Simulation summary

Task: estimate the DFT-HSE06 result for a neutral O vacancy (V_O) (next to 2 Mn and 1 Pd) in MnPdO4 (C2/m, monoclinic) (36-atom cell) (remark: not the ground state).
Answer: calculated widest gap near the Fermi level 1.190 eV, calculated gap between filled and empty levels 1.190 eV, net spin moment of the cell 18 μB and largest spin moment on one atom 2.975 μB

Task: estimate the MACE-MPA-0 (machine-learned potential) result for the (010) surface of LaSb2 (P21/c) (3.6 Å film).
Answer: surface energy 0.57 J/m2

Q: What does DFT-r2SCAN give for the (010) PbSnSTe surface (P21/m, monoclinic) (6.5 Å film)?
A: The surface energy is 0.35 J/m2.

Task: estimate the r2SCAN+rVV10 result for In2TeSe (P2/m, monoclinic).
Answer: hole mass (harmonic mean over directions) 0.184 m_e

Q: What does SCAN give for the (100) Ga3NP2 surface (I-4m2, tetragonal) (3.6 Å film)?
A: The ionization energy is 5.34 eV.

Task: estimate the DFT-PBEsol result for Mg2Au3Ag3Hg (Cm, monoclinic).
Answer: density of states within about 0.4 eV of the Fermi level 0.276 states/eV per atom

Q: What does rVV10 give for Nb3Mo9S6As2Se16 (P321, trigonal) (middle pair)?
A: The density of states within about 0.4 eV of the Fermi level is 0.417 states/eV per atom and the interaction energy of the pair (negative for attraction) is 0.043 eV.

Task: estimate the DFT-r2SCAN result for the (10-11) TaCo6Ge6 surface (P6/mmm, hexagonal) (3.7 Å film).
Answer: mean distance to the nearest neighbour 2.302 Å, distance between the film's outermost nuclei 3.867 Å and shortest distance between two atoms 2.211 Å

Task: estimate the DFT-PBEsol result for a W substitutional on Nb (W_Nb) in anti-NiAs-type niobium nitride (1 in 18).
Answer: density of states within about 0.4 eV of the Fermi level 0.189 states/eV per atom

Q: What does DFT-PBEsol give for Co2Pt (C2/m, monoclinic)?
A: The volume is 12.1 Å³/atom.

Q: What does DFT-r2SCAN give for the (100) surface of Ta2NbW2Mo4 (C2/m) (19.3 Å film)?
A: The density of states within about 0.2 eV of the Fermi level is 0.592 states/eV per atom.

Task: estimate the DFT-r2SCAN result for V18CuNi2P3 (P3, trigonal).
Answer: energy of formation -0.38 eV/atom